According to r²SCAN+rVV10, Y2Si2O7 [P21/m] has a density of 4.11 g/cm³, an energy above competing phases of 8 meV/atom and a cohesive energy of 7.03 eV/atom. When Y2Si2O7 (keiviite, monoclinic, thortveitite group, C2/m) is measured, the density is 4.05 g/cm³.
According to DFT (r2SCAN), GaNi$_3$Mo$_6$N$_2$ [C2] has a density of 9.55 g/cm³, an energy above competing phases of 17 meV/atom, a cohesive energy of 5.30 eV/atom and a states at Fermi level of 0.50 per eV per atom.
At the DFT (r2SCAN) level, Cu$_2$Li$_2$SiTe$_3$Se [Pnma] shows a density of 4.95 g/cm³ and a cohesive energy of 3.29 eV/atom.
According to r²SCAN+rVV10, W$_2$SbTe$_3$ [Pmn2$_1$] has a density of 9.69 g/cm³, a cohesive energy of 4.47 eV/atom and a states at Fermi level of 0.413 per eV per atom.